rev-vdW-DF2 run on the reaction MoOCl4* → MoOCl3* + Cl* on Mo(321) precovered with 5.4 Si per nm², 1.11 nm² cell (remark: further bonds break past the saddle) finished: r(Mo···Cl) of the scissile bond in the transition structure = 3.00 Å, imaginary frequency of the transition state (magnitude, rigid slab) = 86 cm-1, net charge on the adsorbate at the saddle point (Bader partitioning) = -2.22 e, ZPVE correction to the forward barrier height = -0.02 eV